Simulation summary

* HfZrRu2P2 [P-4m2]: PET-OMAD-S (machine-learned potential) incompressibility 158 GPa
* rhombohedral scandium indium aluminum nitride (Sc2InAlN4) [R3m]: PET-OMat-S (machine-learned potential) incompressibility 193 GPa